| crystal | symmetry | functional | energy of mixing ΔE_mix (reference states: K₃H₂F and K₃H₂Cl, both in space group P3̄m1) [meV per atom] |
|---|---|---|---|
| K₆H₄ClF | C2/m, monoclinic | vdW-DF3-opt1 | 14.18 |